Compound  Space group  System  Theory  Remark  Result
monoclinic WMoO$_{6}$  P2$_{1}$  (001)-plane biaxial strain: +2.4%, cell clamped out of plane  WC  -  strain energy 6.291 meV per atom; mean in-plane stress σ$_{∥}$ (positive = tensile) 2.398 GPa
Mn3S2Se  I-4m2  -1.2% biaxial strain in the (001) plane  PET-OMat-S (machine-learned potential)  not the ground state  strain energy 1.055 meV per atom; mean in-plane stress σ$_{∥}$ (positive = tensile) -0.613 GPa
BiSbSe3  -  sheet, +1.2% biaxial strain in its plane  r²SCAN  -  strain energy 2.199 meV per atom; mean in-plane 2D stress (positive = tensile) 1.064 N/m
trigonal Bi$_{2}$TeSe  P3m1  (0001) in-plane biaxial strain of +0.75%  revPBE+D3(BJ)  -  strain energy 0.755 meV per atom; mean in-plane stress σ$_{∥}$ (positive = tensile) 0.530 GPa
In2GaAsSb2  P3m1  +2% uniaxial strain along [1-100], other dimensions held  PET-OMat-S (machine-learned potential)  -  strain energy 2.892 meV per atom; longitudinal stress in uniaxial tension (+) or compression (−) 1.424 GPa
cubic BaTiO3  Pm-3m  +3% biaxial strain in the (001) plane  MACE-MPA-0 (machine-learned potential)  -  strain energy 20.26 meV per atom; mean in-plane stress σ$_{∥}$ (positive = tensile) 7.779 GPa
monoclinic Li$_{4}$AgF$_{5}$  C2/m  (001) in-plane biaxial strain of -0.75%  PET-MAD-S 1.6+D3(BJ) (machine-learned potential)  -  strain energy 0.351 meV per atom; mean in-plane stress σ$_{∥}$ (positive = tensile) -0.811 GPa
cubic Rb$_{2}$InCuCl$_{6}$  Fm-3m  (001)-plane biaxial strain: +2.4%, cell clamped out of plane  PET-OMAD-S (machine-learned potential)  -  strain energy 5.907 meV per atom; mean in-plane stress σ$_{∥}$ (positive = tensile) 1.280 GPa
orthorhombic CaSrTi$_{2}$O$_{6}$  Pmm2  (001) in-plane biaxial strain of -0.5%  PET-OMat-S (machine-learned potential)  -  strain energy 0.340 meV per atom; mean in-plane stress σ$_{∥}$ (positive = tensile) -0.830 GPa
alpha-lithium aluminate  R-3m  (0001) in-plane biaxial strain of -0.5%  GGA-PBEsol  -  strain energy 0.765 meV per atom; mean in-plane stress σ$_{∥}$ (positive = tensile) -2.529 GPa
monoclinic Li$_{2}$TaNbO$_{6}$  C2  +0.5% strain applied along the [001] axis  GGA-PBEsol  -  strain energy -0.012 meV per atom; longitudinal stress in uniaxial tension (+) or compression (−) 0.484 GPa
Sc2In2AlN5  R3m  -1.5% uniaxial strain along [0001]  PET-OMAD-S (machine-learned potential)  -  strain energy 2.915 meV per atom; longitudinal stress in uniaxial tension (+) or compression (−) -5.561 GPa
orthorhombic ZrTiO$_{4}$ (zirconium titanate)  Cmmm  (100) in-plane biaxial strain of -1.6%  rigid-ion Morse (force field)  -  strain energy 9.327 meV per atom; mean in-plane stress σ$_{∥}$ (positive = tensile) -8.262 GPa
In2O3  Pbca  +2.25% shear strain between [100] and [001]  GGA-PBEsol  -  strain energy 1.441 meV per atom; shear stress τ 1.657 GPa
GeSiO4  Cmmm  +2% uniaxial strain along [010]  r²SCAN  doubtful: it includes the strain energy of another functional's geometry  strain energy 6.261 meV per atom
tetragonal Au$_{3}$Cu$_{2}$Ag$_{3}$  P-4m2  (001) in-plane biaxial strain of -3%  GGA-PBE  -  strain energy 12.09 meV per atom; mean in-plane stress σ$_{∥}$ (positive = tensile) -3.970 GPa
K2ClBr  R-3m  +3% uniaxial strain along [11-20], other dimensions held  GGA-PBE  -  strain energy 1.346 meV per atom; longitudinal stress in uniaxial tension (+) or compression (−) 0.711 GPa
orthorhombic Si$_{2}$GeO$_{6}$  C222  (001) in-plane biaxial strain of -1.6%  rigid-ion Morse (force field)  -  strain energy 3.160 meV per atom; mean in-plane stress σ$_{∥}$ (positive = tensile) -2.138 GPa
monoclinic K$_{2}$MgHfO$_{4}$  C2/m  ε = +2% along [001], all other strain components zero  GGA-PBEsol  -  strain energy 2.589 meV per atom; longitudinal stress in uniaxial tension (+) or compression (−) 3.328 GPa
tetragonal AgCu$_{11}$Al$_{4}$  P-4m2  (001) in-plane biaxial strain of +1.5%  PET-OMAD-S (machine-learned potential)  -  strain energy 1.560 meV per atom; mean in-plane stress σ$_{∥}$ (positive = tensile) 1.309 GPa
tetragonal Ti$_{2}$Ta$_{2}$NbCo$_{5}$  P4/mmm  (110) in-plane biaxial strain of +3%  vdW-DF  doubtful  strain energy 10.14 meV per atom
half-Heusler TiCoSb  F-43m  +2.4% biaxial strain in the (111) plane, other dimensions held  PET-OMat-S (machine-learned potential)  -  strain energy 17.60 meV per atom; mean in-plane stress σ$_{∥}$ (positive = tensile) 6.488 GPa
orthorhombic SnGeSc2Sb2S8  C222  biaxial ε∥ = +4.5%, (001) plane  PET-OMat-S (machine-learned potential)  -  strain energy 23.90 meV per atom; mean in-plane stress σ$_{∥}$ (positive = tensile) 3.486 GPa
hexagonal BiTeCl (bismuth tellurochloride)  P6$_{3}$mc  +0.75% strain applied along the [0001] axis  MACE-MPA-0+D3(BJ) (machine-learned potential)  -  strain energy 0.134 meV per atom; longitudinal stress in uniaxial tension (+) or compression (−) 0.171 GPa
tetragonal GeSi$_{3}$  P-4m2  (001) in-plane biaxial strain of -4.5%  PET-OMat-S (machine-learned potential)  -  strain energy 43.48 meV per atom; mean in-plane stress σ$_{∥}$ (positive = tensile) -7.641 GPa
hexagonal PbSi$_{4}$C$_{7}$  P-6  +1.5% strain applied along the [1-100] axis  PBE+D3(BJ)  -  strain energy 4.229 meV per atom; longitudinal stress in uniaxial tension (+) or compression (−) 6.750 GPa
tetragonal YSi$_{2}$NbO$_{8}$  I-4  (001) in-plane biaxial strain of -1.2%  SevenNet-l3i5 (machine-learned potential)  -  strain energy 3.466 meV per atom; mean in-plane stress σ$_{∥}$ (positive = tensile) -4.567 GPa
orthorhombic TaTi$_{3}$Si$_{3}$Ge  Pmm2  (001)-plane biaxial strain: +2.4%, cell clamped out of plane  GGA-PBEsol  doubtful  strain energy 14.57 meV per atom
orthorhombic KBiHf$_{2}$O$_{6}$  Amm2  (001)-plane biaxial strain: +2.4%, cell clamped out of plane  PET-OMAD-S (machine-learned potential)  -  strain energy 17.71 meV per atom; mean in-plane stress σ$_{∥}$ (positive = tensile) 8.021 GPa
trigonal Ti$_{3}$Nb$_{3}$Al$_{2}$C$_{4}$  P-3m1  (0001) in-plane biaxial strain of +2%  PET-OMAD-S (machine-learned potential)  -  strain energy 10.32 meV per atom; mean in-plane stress σ$_{∥}$ (positive = tensile) 6.208 GPa
trigonal Hg$_{4}$Zn$_{4}$S$_{7}$Se  P3m1  -3% strain applied along the [0001] axis  HSE  doubtful: it includes the strain energy of another functional's geometry  strain energy 1.798 meV per atom
ScGaAl2N4  P4mm  -2% uniaxial strain along [100]  GGA-PBE  -  strain energy 5.112 meV per atom; longitudinal stress in uniaxial tension (+) or compression (−) -8.481 GPa